DFT results

compound; symmetry; case; method; result
TlIn2; #191; -; revPBE; volume 30 Å³/atom
PbSrZr2O6; #121; -; DFT (r2SCAN); formation energy -3.1 eV/atom
ordered In0.25Ga0.25Al0.5N; #82; at a pressure of 2.5 GPa; PBE+D3; volume 12 Å³/atom
AlB5P6; #189; at a pressure of 4 GPa; PBE+D3(BJ); change in volume -9.360 %
ZnIn2Te4; I-4; -1.6% biaxial strain in the (001) plane; DFT (PBE); "energy relative to the unstrained cell 2.342 meV/atom; mean in-plane stress, positive in tension -0.673 GPa"
Sr2FeSO6; #225; -; PET-OMat-S (machine-learned potential); volume 11 Å³/atom
PtZrSSe3; -; atomically thin sheet, in-plane ε_xx = ε_yy = +1.5%; GFN1-xTB (tight binding); "energy relative to the unstrained cell 2.900 meV/atom; mean in-plane stress, positive in tension 0.802 N/m"
KLaTi2O6; Pmm2; +3.6% shear strain between [001] and [010]; DFT (PBEsol); "energy relative to the unstrained cell 4.762 meV/atom; shear stress 3.596 GPa"